First-principles data

- RbGeBr$_{3}$ [Pna2$_{1}$, No. 33], H in an interstitial position: the study of a defect (r2SCAN+rVV10, against HSE06's band edges, with one trapped carrier's self-interaction removed) defect's formation energy in mid-gap, under the growth that favours it 1.28 eV
- (100)-oriented TbNi4In surface [F-43m]: the study of adsorption in BEEF-vdW (on RPBE's structures) spread of the adsorption energy of O over BEEF-vdW's ensemble 0.15 eV
- IrSbTe [P2$_{1}$3, No. 198]: r2SCAN formation energy -0.48 eV per atom
- ZrSnS4 [P-3m1]: r2SCAN+rVV10 volume 22.9 Å³ per atom
- SiH$_{2}$(N$_{1}$CCCC$_{1}$)$_{2}$ reacting at 100°C: B3LYP-D3(BJ) saddle energies with OrbMol vibrations in transition-state theory and a hole-coating simulation log10 of the exposure that coats the hole, in Pa·s 4.46, log10 of the slower surface's coated share -8.89
- Ba3Ir4Sn4 [I-43m]: r2SCAN+rVV10 bulk modulus 98 GPa, shear modulus 43 GPa, Young's modulus 112 GPa
- ReMn$_{2}$Rh$_{3}$ [P4/mmm, No. 123]: r2SCAN largest atomic moment 3.79 μB, magnetisation 0.00 T, size of the spin polarisation at Fermi level 0.0 %, lead of parallel spins over the best other order -292 meV per magnetic atom
- Na2Al2Si3O10 [P-1]: r2SCAN formation energy -2.97 eV per atom [experiment: Na2Al2Si3O10 (phase not stated): formation enthalpy = -1242 kcal/mol (298 K)]
- La$_{2}$Pt$_{2}$InGe$_{2}$Sb [Immm, No. 71]: r2SCAN density 9.48 g/cm³, energy above competing phases 71 meV/atom, cohesive energy 4.99 eV/atom, states at Fermi level 0.29 per eV per atom
- In$_{2}$AsP strained by −2%: HSE with spin-orbit coupling, exact exchange interpolated by composition height of the lowest X or L valley 0.879 eV
- Rb$_{2}$MgCl$_{4}$ [I4/mmm, No. 139]: r2SCAN formation energy -2.25 eV per atom
- LaRh4B4 [P42/n]: r2SCAN net magnetic moment 0.00 μB per atom